{"compound": "BaCu3O4 (barium copper oxide)", "space_group": "Cmmm", "system": "In incorporated on the Cu sublattice (In(Cu)) (site 2 of 2), 1/12 substitution", "method": "BEEF-vdW", "remark": "doubtful: the moment doesn't fit the electron count, so bands are partly filled on this k-mesh", "total spin magnetic moment of the cell [μB]": 3.381, "largest atomic spin magnetic moment [μB]": 0.413}
{"compound": "RuCo2Ni3Al6 intermetallic", "space_group": "Pmm2", "system": "neutral Ni monovacancy (V(Ni)) (next to 8 Al, 5 Ni and 1 Ru), 24-atom simulation cell", "method": "vdW-DF2", "remark": "doubtful", "total spin magnetic moment of the cell [μB]": 0.752, "largest atomic spin magnetic moment [μB]": 0.286}
{"compound": "CrAsTe", "space_group": "P2_13", "system": "neutral Te-on-As antisite (Te(As)), 24-atom simulation cell", "method": "r²SCAN+rVV10", "total spin magnetic moment of the cell [μB]": 24.98, "largest atomic spin magnetic moment [μB]": 3.221}
{"compound": "Cs4RbCuO2Se", "space_group": "P4/mmm", "system": "Ba substituting for Rb, 1 in 4", "method": "PBEsol", "total spin magnetic moment of the cell [μB]": 0.926, "largest atomic spin magnetic moment [μB]": 0.009}
{"compound": "DyAl3B4O12", "space_group": "R32", "system": "neutral O vacancy (site 1 of 3), 40-atom cell", "method": "r2SCAN", "total spin magnetic moment of the cell [μB]": 10, "largest atomic spin magnetic moment [μB]": 4.809}
{"compound": "MoMnGaC (molybdenum manganese gallium carbide)", "space_group": "P6_3mc", "system": "B incorporated on the C sublattice (B(C)), 1/8 substitution", "method": "HISS", "total spin magnetic moment of the cell [μB]": 21.26, "largest atomic spin magnetic moment [μB]": 3.456}
{"compound": "CaY2ZrO6 (calcium yttrium zirconium oxide)", "space_group": "R3", "system": "Ba incorporated on the Y sublattice (Ba(Y)) (site 2 of 2), 1/8 substitution", "method": "r2SCAN", "total spin magnetic moment of the cell [μB]": 1, "largest atomic spin magnetic moment [μB]": 0.135}
{"compound": "Ni2AuCu intermetallic", "space_group": "P4mm", "system": "Pt incorporated on the Ni sublattice (Pt(Ni)) (12-fold site), 1/16 substitution", "method": "PBEsol", "remark": "doubtful", "total spin magnetic moment of the cell [μB]": 7.095}
{"compound": "NiSe2O5", "space_group": "C2/c", "system": "neutral O vacancy (site 1 of 3), 32-atom cell", "method": "LDA", "total spin magnetic moment of the cell [μB]": 0.000, "largest atomic spin magnetic moment [μB]": 1.525}
{"compound": "LiLa2FeO6 (lithium lanthanum iron oxide)", "space_group": "R-3", "system": "Cr incorporated on the Fe sublattice (Cr(Fe)), 1/4 substitution", "method": "AM05", "remark": "not the ground state; doubtful: the moment doesn't fit the electron count, so bands are partly filled on this k-mesh", "total spin magnetic moment of the cell [μB]": 9.292, "largest atomic spin magnetic moment [μB]": 2.204}
{"compound": "Ag3NbSe2Te2", "space_group": "Cmm2", "system": "neutral Nb-on-Te antisite, 32-atom cell", "method": "r2SCAN", "total spin magnetic moment of the cell [μB]": 3, "largest atomic spin magnetic moment [μB]": 1.959}
{"compound": "MgInAlTe4 (magnesium indium aluminum telluride)", "space_group": "I-4", "system": "Ti incorporated on the In sublattice (Ti(In)), 1/5 substitution", "method": "LDA", "total spin magnetic moment of the cell [μB]": 1.003, "largest atomic spin magnetic moment [μB]": 0.848}
{"compound": "LaTaO4", "space_group": "Cmc21", "system": "Pd substituting for Ta, 25% Pd", "method": "PBEsol+SOC", "total spin magnetic moment of the cell [μB]": 0.984, "largest single-atom μ_orb (magnitude) [μB]": 0.018}
{"compound": "tetragonal yttrium oxychloride", "system": "N incorporated on the O sublattice (N(O)), 1/8 substitution", "method": "LDA", "total spin magnetic moment of the cell [μB]": 1, "largest atomic spin magnetic moment [μB]": 0.711}
{"compound": "chalcopyrite copper gallium telluride", "system": "Ti incorporated on the Cu sublattice (Ti(Cu)), 1/8 substitution", "method": "LDA", "remark": "doubtful: the moment doesn't fit the electron count, so bands are partly filled on this k-mesh", "total spin magnetic moment of the cell [μB]": 2.184, "largest atomic spin magnetic moment [μB]": 1.805}
{"compound": "CaMoO4", "space_group": "C2/m", "system": "Bi substituting for Ca (site 1 of 2), 1 in 4", "method": "vdW-DF-cx", "total spin magnetic moment of the cell [μB]": 1, "largest atomic spin magnetic moment [μB]": 0.553}
{"compound": "cubic double perovskite strontium aluminum niobate", "system": "As incorporated on the O sublattice (As(O)), 1/24 substitution", "method": "LDA", "total spin magnetic moment of the cell [μB]": 1.002, "largest atomic spin magnetic moment [μB]": 0.300}
{"compound": "strontium selenite (SrSeO3)", "space_group": "Pnma", "system": "Sb incorporated on the Se sublattice (Sb(Se)), 12.5% Sb substitution", "method": "SCAN+rVV10", "total spin magnetic moment of the cell [μB]": 1.002, "largest atomic spin magnetic moment [μB]": 0.215}
{"compound": "RaSb2O6", "space_group": "P-31m", "system": "Sn incorporated on the Sb sublattice (Sn(Sb)), 1/12 substitution", "method": "LMBJ", "total spin magnetic moment of the cell [μB]": 1, "largest atomic spin magnetic moment [μB]": 0.164}
{"compound": "Fr2LaAgBr6 (francium lanthanum silver bromide)", "space_group": "Fm-3m", "system": "neutral interstitial Br (Br(i)), 40-atom simulation cell", "method": "r²SCAN+D3(BJ)", "remark": "doubtful", "total spin magnetic moment of the cell [μB]": 0.500, "largest atomic spin magnetic moment [μB]": 0.189}
{"compound": "Mg2IrInO6 (magnesium iridium indium oxide)", "space_group": "R3", "system": "Ru incorporated on the Ir sublattice (Ru(Ir)), 1/4 substitution", "method": "r2SCAN", "remark": "not the ground state; doubtful", "total spin magnetic moment of the cell [μB]": 9, "largest atomic spin magnetic moment [μB]": 1.771}
{"compound": "rorisite (CaFCl)", "space_group": "P4/nmm", "system": "O substituting for Cl, under +1.2% of biaxial strain in the (001) plane, 1 in 8", "method": "LDA", "total spin magnetic moment of the cell [μB]": 1, "largest atomic spin magnetic moment [μB]": 0.934}
{"compound": "α-triphosphorus pentanitride", "space_group": "C2/c", "system": "Se incorporated on the N sublattice (Se(N)) (site 3 of 3), 1/30 substitution", "method": "TASK", "total spin magnetic moment of the cell [μB]": 0.999, "largest atomic spin magnetic moment [μB]": 0.189}
{"compound": "Fr2RbScF6 (francium rubidium scandium fluoride)", "space_group": "Fm-3m", "system": "Ti incorporated on the Sc sublattice (Ti(Sc)), 1/4 substitution", "method": "PBEsol", "total spin magnetic moment of the cell [μB]": 0.997, "largest atomic spin magnetic moment [μB]": 0.885}